Within DFT (PBEsol), tetragonal ScNi₂Zn intermetallic in P4/mmm (constrained to the TiNi₂Zn lattice) is found to have an elastic constant C13 of 164.4 GPa, an elastic constant C33 of 252.3 GPa, an elastic constant C44 of 82.28 GPa and a Poisson's ratio (Hill average) of 0.381.
Within HSE06 hybrid DFT, WNi2 in I4/mmm (on the lattice of NbNi2) is found to have an elastic constant C13 of 133.3 GPa, an elastic constant C33 of 424.6 GPa, an elastic constant C44 of 88.53 GPa and a Poisson's ratio (Hill average) of 0.335.